Calculated properties

Calculations on PdSb2 [Pa-3] with r2SCAN+rVV10 yield a formation energy of -0.35 eV per atom.